beta-Si3N4, carbon dopant on a nitrogen site (CN) (site 1 of 2), 1 in 16 by GGA-PBEsol => total spin moment per cell 1 μ_B, maximum local spin moment 0.356 μ_B
HfZrS4 in C2/m, niobium dopant on a hafnium site (NbHf), 1 in 6 by PBE+D3(BJ) (remark: doubtful) => total spin moment per cell 0.107 μ_B, maximum local spin moment 0.044 μ_B
Sr3ZrTi2O9 in P-3, Bi substituting for Ti, 1 in 6 by PW91 => total spin moment per cell 0.998 μ_B, maximum local spin moment 0.175 μ_B
LaYAl2O6 in R32, neutral vacant aluminum site (VAl), 40-atom cell by GGA-PBE => total spin moment per cell 2.999 μ_B, maximum local spin moment 0.363 μ_B
Ga3AlN2P2 in P3m1, lead dopant on an aluminum site (PbAl), 1 in 4 by LDA (remark: doubtful) => total spin moment per cell 0.303 μ_B, maximum local spin moment 0.042 μ_B
Mn2V2O7 in C2/m, neutral vacant oxygen site (Va_O) (3-fold site), 33-atom cell by LDA+U => total spin moment per cell 32 μ_B, maximum local spin moment 4.449 μ_B
C, nitrogen at a substitutional site (NC) in a sheet, 5.56% N by HSEsol (remark: doubtful) => total spin moment per cell 0.000 μ_B, maximum local spin moment 0.000 μ_B
GeSi3 in P3m1, neutral Ge vacancy, 36-atom cell by rSCAN (remark: doubtful) => total spin moment per cell 0.500 μ_B, maximum local spin moment 0.162 μ_B